Boltzmann equation in r²SCAN+U gives Ba2GdCu3O6 (space group P4/mmm) (remark: without scattering by spins) a ratio of the lattice thermal conductivity in r2SCAN+U at 300 K in the best direction to that in the worst of 2.51, a lattice thermal conductivity in r2SCAN+U at 300 K in the worst direction of 2.04 W/(m K) and a mean lattice thermal conductivity at 300 K by the Boltzmann equation in r2SCAN+U of 4.10 W/(m K).